Calculated properties

We ran PBEsol at r2SCAN's lattice on the C_O-V_O associate in monoclinic HfO2 (P21/c, monoclinic) (defect charge +4, O_4c and O_3c sites, C1 point symmetry) and found that its average C–O bond length over 2 bonds to the defect C is 1.490 Å.